{"compound": "hydroxylated monoclinic HfO₂(1̄11) slab carrying 2.3 terminal OH groups, 2.3 bridging OH groups and 2.3 H₂O molecules per square nanometer of surface", "system": "surface Hf atom (bonded to 6 O, and to Cl of the adsorbate; 1.9 Å below the adsorbate-free surface's top heavy atom; one of 2 alike) beside reacted Si2Cl6 (split into Cl4Si2 (on O) and 2 × Cl (on Hf)), coverage 0.76 × 10¹⁴ cm⁻²", "method": "HSE06 ΔSCF on r²SCAN+rVV10 geometries", "remark": "its lab check passed, but had no case like this; other products may be lower; less sure for a transition metal in a compound", "Hf 4f7/2 BE shift from the substrate signal [eV]": 0.09}